Simulation summary

Calculations on PdPtTe4 (P2/m) with PBE (remark: doubtful: it includes the strain energy of another functional's geometry) yield a formation enthalpy of -0.32 eV atom⁻¹.
With vdW-DF2, we obtain for Bi2MnTe4 (R-3m) a formation enthalpy of -0.21 eV atom⁻¹.
Calculations on InSc2BN4 (R-3m) with PBEsol yield a formation enthalpy of -0.55 eV atom⁻¹.
With LAK, we obtain for Cu9NiPt2 (P4/mmm) (remark: doubtful: it includes the strain energy of another functional's geometry) a formation enthalpy of -0.08 eV atom⁻¹.
Calculations on TiSnSr3O7 (I4mm) with MACE-MPA-0 (machine-learned potential) yield a formation enthalpy of -2.84 eV atom⁻¹.
With PBE+D4, we obtain for Na2AgSbO4 (P-6m2) (remark: doubtful: it includes the strain energy of another functional's geometry) a formation enthalpy of -1.06 eV atom⁻¹.
With MACE-MPA-0 (machine-learned potential), we obtain for ordered Ge0.5Si0.5C (P3m1) a formation enthalpy of 0.08 eV atom⁻¹.
With PBEsol, we obtain for SnZnS2 (Pmm2) a formation enthalpy of -0.41 eV atom⁻¹.